PZT 50/50 [No. 38]
functional: HSE03
calculated smallest direct gap: 3.092 eV

Fe3CoB4 [No. 6], +2% uniaxial strain along [001]
functional: DFT (r2SCAN)
volume: 8 Å³ per atom